Simulation summary

Compound & Symmetry & System & Functional & Remark & Result \\
\hline
Hf₆C₃N₂O(100) surface & C2/m, No. 12 & 20.5 Å film & LDA & - & work function 2.90 eV \\
IrRh4 & I4/m & - & r2SCAN & - & formation energy -0.01 eV/atom \\
HP2-silicon(IV) sulfide & - & W-for-Si substitution (WSi) (site 1 of 3), 1 in 12 & HSE06 & doubtful & largest spin moment on one atom 1.160 μB \\
Zr3IrRhAuZn3 & P3 & neutral Rh-on-Zr antisite, 27-atom cell, from the pure elements & PBEsol & - & formation energy 1.65 eV \\
vacancy-ordered double perovskite Rb2PtCl6 & Fm-3m & Sr substituting for Rb, 1 in 8 & PBEsol & doubtful & net spin moment of the cell 0.200 μB; largest spin moment on one atom 0.023 μB \\
Cu₂SnCl₆ & R3̄, No. 148 & sheet, 1 layer & r²SCAN+D3(BJ) & - & formation energy -0.87 eV/atom \\
IrB & Cmcm & Co substituting for Ir, 1 in 16 & r²SCAN+rVV10 & - & density of states within about 0.4 eV of the Fermi level 0.133 states/eV per atom \\
Fe₄CoSi & - & (101) film, about 11 Å thick (on the ordered crystal's own axes), with Os for the outermost Fe & HSE06 & - & calculated band gap 0.00 eV \\
ordered Sn₀.₅Ge₀.₅O₂ & Pmmm, No. 47 & - & vdW-DF3-opt2 & - & calculated widest gap near the Fermi level 0.770 eV; calculated gap between filled and empty levels 0.770 eV \\
Ti₂WNi & P4/mmm, No. 123 & - & r2SCAN & - & volume 14.7 Å³/atom \\
FePt3Ni12 & I4/mmm & - & r2SCAN & - & density of states within about 0.4 eV of the Fermi level 0.952 states/eV per atom; spin polarisation near the Fermi level -67.70 %; largest spin moment on one atom 3.262 μB \\
Pb₇S₅Se₂ & I4/mmm, No. 139 & neutral S on the Se site (SSe), 28-atom cell & HSE06 & - & calculated widest gap near the Fermi level 0.860 eV; calculated gap between filled and empty levels 0.860 eV \\
CaLa₂Bi₉ & P4/mmm, No. 123 & neutral vacancy on the La sublattice (VLa), 24-atom cell & r2SCAN & - & mean outward shift of the defect site's first shell of neighbours -0.084 Å; largest shift of a host atom 0.129 Å \\
Pd₃Te₂(110) surface & Cmcm, No. 63 & 11.1 Å film & PBEsol & - & work function 4.71 eV \\
Mn₂Ga₂Sn & - & (0001) film, about 15 Å thick (on the ordered crystal's own axes), with Cd for the outermost Ga & PBEsol & - & density of states within about 0.2 eV of the Fermi level 0.660 states/eV per atom; spin polarisation near the Fermi level -7.52 %; largest spin moment on one atom 2.590 μB \\
CaLaCuTe₃ & P2₁/m, No. 11 & - & HSE06 & - & lattice constant a 8.875 Å; lattice constant b 4.346 Å; lattice constant c 10.12 Å; density 5.409 g/cm³; mean distance to the nearest neighbour 2.941 Å; β of the conventional cell 100.5 ° \\
LaZnRhGe₂(100) surface & I4̄m2, No. 119 & 8.3 Å film & r²SCAN+SOC & - & surface energy 1.26 J/m2 \\
Ti₆CoCu₅ & C2/m, No. 12 & - & PBEsol & - & volume 13.7 Å³/atom \\
In₆NP₃As₂ & Cm, No. 8 & neutral vacancy on the P sublattice (VP) (site 2 of 3), 36-atom cell, from the pure elements & PBEsol & doubtful & formation energy 1.70 eV \\
CuSn2 & Fm-3m & (111) surface, 11.1 Å film & BEEF-vdW & doubtful & density of states within about 0.2 eV of the Fermi level 0.524 states/eV per atom \\
CaZnSn(001) surface & Pnma, No. 62 & 7.9 Å film & r2SCAN & - & work function 2.53 eV \\
CoAl₆Ge₂ & P6̄2m, No. 189 & - & SOGGA & doubtful: it includes the strain energy of another functional's geometry & formation energy -0.19 eV/atom \\
InAl5Sb6 & Pm & Ge substituting for Al (site 3 of 5), 1 in 10 & LAK & doubtful & net spin moment of the cell 0.334 μB; largest spin moment on one atom 0.050 μB \\
V₉Se₈ & P1, No. 1 & Bi-for-Se substitution (Bi_Se) (site 2 of 8), 1 in 16 & AM05 & doubtful: it includes the strain energy of another functional's geometry & substitution energy 2.41 eV \\
Sc₂Cr₂CSi₂(010) surface & C2/m, No. 12 & 8.6 Å film & HISS & - & work function 3.94 eV \\
V2ReMoS8 & Pmm2 & neutral Mo-on-V antisite (site 1 of 2), 24-atom cell, from the pure elements & rVV10 & - & formation energy -0.01 eV \\
UCuGe(112̄0) surface & P6̄m2, No. 187 & 6.1 Å film & r2SCAN & - & work function 3.86 eV \\
SrTa₄O₁₁ & P6₃22, No. 182 & Y-for-Ta substitution (YTa) (site 1 of 2), 1 in 8 & r2SCAN & doubtful & substitution energy 4.16 eV \\
Ge₁₀Si₅C & Pm, No. 6 & Al-for-Ge substitution (AlGe) (site 3 of 10), 1 in 20 & HSE06 & - & substitution energy 0.01 eV \\
ZrICl & C2/m, No. 12 & - & PET-OMAD-S+D3(BJ) (machine-learned potential) & - & formation energy -1.56 eV/atom \\
Bi8SeS5Te6 & Pm & - & rev-vdW-DF2 & - & volume 30.4 Å³/atom \\
Rh5Al & - & (101) film, about 11 Å thick ({331} on the underlying cubic axes), with Co for the outermost Rh & HSEsol & - & magnetic moment 0.54 μB/atom \\